Computed values

With r²SCAN, we obtain for NdRh3Si2 [Imma] a bulk modulus of 183 GPa.

Calculations on Sc$_2$FeSi$_2$ [C2/m] with r2SCAN+rVV10 yield a volume of 16.3 Å³ per atom.

Calculations on a Ti$_4$TaIr(110) slab [P4/mmm] with r²SCAN yield a surface energy of 2.01 J/m².

Calculations on an AlB2-type HfB$_2$(10$\bar{1}$1) slab with r²SCAN (remark: on (10−11), C next to Hf, H to B and Hf) yield a barrier to splitting adsorbed CH4 in r2SCAN of 0.92 eV, a barrier to splitting gaseous CH4 in r2SCAN of 0.756 eV, an energy of CH4's fragments side by side in r2SCAN of -0.06 eV and a transition-state energy for splitting CH4 in r2SCAN of 0.76 eV.

Calculations on Ba$_4$Zr$_3$TiO$_{12}$ [P4/mmm] with HSE yield a volume of 14.2 Å³ per atom.

With r2SCANh, we obtain for Ga$_7$Al$_{24}$AsN$_{32}$ [Cm] a theoretical band gap with spin-orbit coupling of 2.57 eV, a density of 4.03 g/cm³ and an energy above competing phases of 62 meV/atom.

Calculations on a CuHg$_2$BSe$_4$(103) slab [I$\bar{4}$] with r2SCAN+rVV10 yield a surface energy of 0.48 J/m².

With r²SCAN, we obtain for Rh7Ge [Fm-3m] a shear modulus of 131 GPa and a Young's modulus of 338 GPa.

Calculations on Ca$_5$CuO$_6$ [C2/m] with r2SCAN+U (on a learned potential's structures, which DFT didn't relax again where its forces were small, with any size correction from that potential's own relaxations) (remark: here with no correction for the supercell's size) yield a migration barrier for O by vacancies in all three directions of 1.26 eV.

Calculations on a Nb$_4$CrSi$_3$(321) slab [I4/mcm] with r²SCAN (remark: on (321), nearest to Nb) yield a barrier to splitting adsorbed H2O in r2SCAN of 0.17 eV and a transition-state energy for splitting H2O in r2SCAN of -0.824 eV.

Calculations on AgZn3InS5 [P21] (elements: metals) with r²SCAN yield an energy of the cheapest swap of two unlike atoms of 0.24 eV.

Calculations on a Sc$_2$MoO$_6$(110) slab [P4$_2$/mnm] with r2SCAN+rVV10 yield a surface energy of 0.99 J/m².

With HSE, we obtain for RbAs [P2$_1$2$_1$2$_1$] a theoretical least direct gap of 1.25 eV and a theoretical band gap with spin-orbit coupling of 1.24 eV.

With r²SCAN, we obtain for La$_3$Ge$_2$Si$_2$ [Immm] a mean surface energy of the equilibrium shape of 0.77 J/m², a share of the equilibrium shape on its main form of face of 49 %, a flatness of the equilibrium shape of 1.028, an elongation of the equilibrium shape of 1.25, a sphericity of the equilibrium shape of 0.90 and a formation energy of a 5 nm particle of -0.672 eV per atom.

With r²SCAN, we obtain for a Cl interstitial in Cu$_8$Si [I4/mmm] a volume that one added Cl atom takes up of 28.5 Å³ and a change of the cell's net moment with one Cl atom added of 0.00 μB.

With r²SCAN, we obtain for a CsErZnTe$_3$(010) slab [Cmcm] (remark: 4f levels left out) an ionization energy of 2.60 eV.

Calculations on a Li interstitial in Mg$_2$Cd$_2$TeSe$_3$ [C2] with r2SCAN+rVV10 (remark: may include the filling of a band) yield a binding energy of one added Li atom of -0.04 eV and a voltage for one added Li atom of -0.04 V.

Calculations on CuMg$_2$InS$_4$ [Pmn2$_1$] with r2SCAN+rVV10 yield a density of 3.39 g/cm³, an energy above competing phases of 44 meV/atom and a cohesive energy of 3.96 eV/atom.

Calculations on RbSr$_2$BiO$_5$ [Pnma] with HSE yield a theoretical band gap of 2.69 eV.

Calculations on Mg$_3$In$_2$Se$_6$ [R3] with r2SCANh yield a magnetic moment of 0.00 μB per atom.

With r²SCAN, we obtain for a NiAs-type NiSb(21$\bar{3}$1) slab (no spin) a work function of 4.63 eV.

With r2SCAN, against HSE06's band edges, we obtain for Mg-site Li in chalcopyrite MgSiAs$_2$ a defect's deepest level, from the nearer band edge of 0.04 eV and a dopant acceptor level above the valence-band top of 0.04 eV.

With r²SCAN, we obtain for a Cu interstitial in monoclinic Ga$_2$S$_3$ (remark: may include the filling of a band) a binding energy of one added Cu atom of -1.33 eV.

With r²SCAN, we obtain for TiNbGa [P63/mmc] a volume of 16.2 Å³ per atom.